Compound  System  Method  Remark  Result
gaseous Rh(PMe3)  name: (trimethylphosphine)rhodium  binary-encounter-Bethe (BEB) theory on G0W0 levels//ωB97X-D3(BJ)  not checked against measurements  electron-impact TICS at 8 eV 0.814 Å²; electron-impact TICS at 10 eV 2.46 Å²; electron-impact TICS at 12 eV 4.13 Å²; electron-impact TICS at 15 eV 6.99 Å²; electron-impact TICS at 20 eV 12.0 Å²; electron-impact TICS at 30 eV 18.4 Å²
aqueous oxidation of the Ge-Si bond of Ge(OH)-Si at a corner of a ten-atom cage cut from silicon and capped with H, as on a (111) face, with Si elsewhere (a cluster model of SiGe) by H2O2  extra explicit H2O: 3, etchant: 1 mol/L, reaction type: multistep oxidation  ωB97M-V/SMD//B3LYP-D4  this method missed its lab check; the change with temperature is unreliable; ωB97M-V's barriers for Ge and SiGe are far above those from measured etch rates  Gibbs energy of activation at 80 °C taken as the largest increase from the reactants or any preceding minimum 97.0 kJ mol⁻¹; log10 of the Eyring rate constant per bond (s⁻¹) at 80 °C and 1 M etchant -1.5